{"formula": "Rh₃BiS₆", "sg": "P2₁/c, No. 14", "xc": "r2SCAN+rVV10", "volumetric mass density [g/cm^3]": 6.46, "E_hull (compound itself excluded from the hull) [meV/atom]": 39, "E_coh per atom [eV atom⁻¹]": 4.41}
{"formula": "Mn₂CuSrO₅", "sg": "Pnma, No. 62", "xc": "DFT (r2SCAN)", "volumetric mass density [g/cm^3]": 5.44, "E_hull (compound itself excluded from the hull) [meV/atom]": 91, "E_coh per atom [eV atom⁻¹]": 4.98}
{"formula": "InLi₅O₄", "sg": "Pmmn, No. 59", "xc": "DFT (r2SCAN)", "volumetric mass density [g/cm^3]": 3.34, "E_hull (compound itself excluded from the hull) [meV/atom]": 79, "E_coh per atom [eV atom⁻¹]": 4.05}
{"formula": "AlLiH₄", "sg": "P2₁2₁2, No. 18", "xc": "DFT (r2SCAN)", "volumetric mass density [g/cm^3]": 1.27, "E_hull (compound itself excluded from the hull) [meV/atom]": 24, "E_coh per atom [eV atom⁻¹]": 2.62, "observed": "AlLiH4 (P21/c): density 917 kg/m³ (298 K), cohesive energy 1472.7 kJ/mol (298 K)"}
{"formula": "CuPtTa", "sg": "Pnma, No. 62", "xc": "DFT (r2SCAN)", "volumetric mass density [g/cm^3]": 16.37, "E_coh per atom [eV atom⁻¹]": 6.17, "total DOS at the Fermi energy [per eV per atom]": 0.652}
{"formula": "Ga₂In₃Cu₃P₂S₆", "sg": "Cm, No. 8", "xc": "r2SCAN+rVV10", "volumetric mass density [g/cm^3]": 4.65, "E_hull (compound itself excluded from the hull) [meV/atom]": 11, "E_coh per atom [eV atom⁻¹]": 3.84}
{"formula": "AlHg₃CuO₅", "sg": "P1, No. 1", "xc": "r2SCAN+rVV10", "volumetric mass density [g/cm^3]": 9.34, "E_hull (compound itself excluded from the hull) [meV/atom]": 34, "E_coh per atom [eV atom⁻¹]": 3.63}
{"formula": "NaFe3O5", "sg": "Pnnm", "xc": "r2SCAN+U", "volumetric mass density [g/cm^3]": 4.61, "E_hull (compound itself excluded from the hull) [meV/atom]": 17}
{"formula": "HgGeMoBr6", "sg": "P-1", "xc": "r2SCAN+rVV10", "volumetric mass density [g/cm^3]": 4.86, "E_hull (compound itself excluded from the hull) [meV/atom]": 23, "E_coh per atom [eV atom⁻¹]": 2.82}
{"formula": "InMg₂CuTe₄", "sg": "I4̄2m, No. 121", "xc": "DFT (r2SCAN)", "volumetric mass density [g/cm^3]": 4.78, "E_hull (compound itself excluded from the hull) [meV/atom]": 22, "E_coh per atom [eV atom⁻¹]": 3.04}
{"formula": "Bi₃GaAg₃Sc", "sg": "R3m, No. 160", "xc": "r2SCAN+rVV10", "volumetric mass density [g/cm^3]": 8.72, "E_hull (compound itself excluded from the hull) [meV/atom]": 226, "E_coh per atom [eV atom⁻¹]": 3.06, "total DOS at the Fermi energy [per eV per atom]": 0.21}
{"formula": "Sn₃Mn₅Zr₂", "sg": "I4/mmm, No. 139", "xc": "DFT (r2SCAN)", "volumetric mass density [g/cm^3]": 7.08, "E_hull (compound itself excluded from the hull) [meV/atom]": 22, "E_coh per atom [eV atom⁻¹]": 3.99, "total DOS at the Fermi energy [per eV per atom]": 0.46}
{"formula": "As₂Se₃", "sg": "P2₁/m, No. 11", "xc": "r2SCAN+D4", "volumetric mass density [g/cm^3]": 5.20, "E_hull (compound itself excluded from the hull) [meV/atom]": 25, "observed": "As2Se3 (amorphous): density 4.6 g/cm³"}
{"formula": "Pb2Sb", "sg": "P-3m1", "case": "no spin", "xc": "r2SCAN+rVV10", "volumetric mass density [g/cm^3]": 9.32, "E_coh per atom [eV atom⁻¹]": 2.95, "total DOS at the Fermi energy [per eV per atom]": 0.529}
{"formula": "Sr2MnOS3", "sg": "Cmc21", "xc": "DFT (r2SCAN)", "volumetric mass density [g/cm^3]": 3.45, "E_hull (compound itself excluded from the hull) [meV/atom]": 360, "E_coh per atom [eV atom⁻¹]": 4.36}
{"formula": "Sn₂Al₂BeN₄", "sg": "P2₁, No. 4", "xc": "r2SCAN+rVV10", "volumetric mass density [g/cm^3]": 5.12, "E_hull (compound itself excluded from the hull) [meV/atom]": 197, "E_coh per atom [eV atom⁻¹]": 4.95}
{"formula": "TiU₂C₂", "sg": "P2/c, No. 13", "xc": "DFT (r2SCAN)", "volumetric mass density [g/cm^3]": 13.04, "E_hull (compound itself excluded from the hull) [meV/atom]": 59, "E_coh per atom [eV atom⁻¹]": 6.65, "total DOS at the Fermi energy [per eV per atom]": 0.89}
{"formula": "RuO₂", "sg": "Pa3̄, No. 205", "xc": "DFT (r2SCAN)", "volumetric mass density [g/cm^3]": 7.76, "E_hull (compound itself excluded from the hull) [meV/atom]": 74, "E_coh per atom [eV atom⁻¹]": 5.11, "total DOS at the Fermi energy [per eV per atom]": 0.41, "observed": "RuO2 (P42/mnm): density 7.05 g/cm³, cohesive energy 5.02 eV per atom (heats of formation)"}
{"formula": "AgCO2F2", "sg": "P21/c", "xc": "DFT (r2SCAN)", "volumetric mass density [g/cm^3]": 3.84, "E_hull (compound itself excluded from the hull) [meV/atom]": 22, "E_coh per atom [eV atom⁻¹]": 4.29}
{"formula": "MnBeS₂", "sg": "R3m, No. 160", "xc": "DFT (r2SCAN)", "volumetric mass density [g/cm^3]": 3.03, "E_hull (compound itself excluded from the hull) [meV/atom]": 84, "E_coh per atom [eV atom⁻¹]": 4.32}
{"formula": "MoHf₃Mg", "sg": "P4/nmm, No. 129", "xc": "DFT (r2SCAN)", "volumetric mass density [g/cm^3]": 10.50, "E_hull (compound itself excluded from the hull) [meV/atom]": 64, "E_coh per atom [eV atom⁻¹]": 5.27, "total DOS at the Fermi energy [per eV per atom]": 0.82}
{"formula": "W3Se2S14", "sg": "P1", "xc": "r2SCAN+D4", "volumetric mass density [g/cm^3]": 4.35, "E_hull (compound itself excluded from the hull) [meV/atom]": 62}
{"formula": "InPdMgSb₃", "sg": "R3m, No. 160", "xc": "r2SCAN+rVV10", "volumetric mass density [g/cm^3]": 6.36, "E_hull (compound itself excluded from the hull) [meV/atom]": 151, "E_coh per atom [eV atom⁻¹]": 3.12, "total DOS at the Fermi energy [per eV per atom]": 0.54}
{"formula": "Nb₂NiN₄", "sg": "C2/m, No. 12", "xc": "DFT (r2SCAN)", "volumetric mass density [g/cm^3]": 5.45, "E_hull (compound itself excluded from the hull) [meV/atom]": 144, "E_coh per atom [eV atom⁻¹]": 5.91}